{"formula": "MgZr9In2", "sg": "P4/mmm", "case": "Al substituting for Mg, 1 in 4", "xc": "PBEsol", "density of states within about 0.4 eV of the Fermi level [states/eV per atom]": 0.914}
{"formula": "hexagonal Pd6Ag2Ge", "sg": "P-62m", "case": "neutral germanium antisite on the silver site (Ge(Ag)), 27 atoms per supercell", "xc": "OFR2", "density of states within about 0.4 eV of the Fermi level [states/eV per atom]": 0.475}
{"formula": "rhombohedral Pt3Se4Te2", "sg": "R3", "case": "bromine replacing tellurium (Br(Te)) (site 2 of 2), sublattice concentration 1/8", "xc": "rev-vdW-DF2", "density of states within about 0.4 eV of the Fermi level [states/eV per atom]": 0.388}
{"formula": "tetragonal La4PtZn3", "sg": "P4/mmm", "case": "neutral platinum vacancy (V(Pt)), 32 atoms per supercell", "xc": "r²SCAN+rVV10", "density of states within about 0.4 eV of the Fermi level [states/eV per atom]": 0.876}
{"formula": "monoclinic CrMn2AuN", "sg": "P2", "xc": "PBEsol", "density of states within about 0.4 eV of the Fermi level [states/eV per atom]": 0.834, "largest spin moment on one atom [μB]": 2.661}
{"formula": "BaCaIr2N2", "sg": "P-4m2", "xc": "HSE06", "density of states within about 0.4 eV of the Fermi level [states/eV per atom]": 0.212}
{"formula": "cubic CoAlSi", "sg": "F-43m", "case": "iridium replacing cobalt (Ir(Co)), sublattice concentration 1/8", "xc": "PBEsol", "density of states within about 0.4 eV of the Fermi level [states/eV per atom]": 0.614}
{"formula": "Ca2Zn3Ga4Sn", "sg": "C222", "xc": "HSE06", "density of states within about 0.4 eV of the Fermi level [states/eV per atom]": 0.195}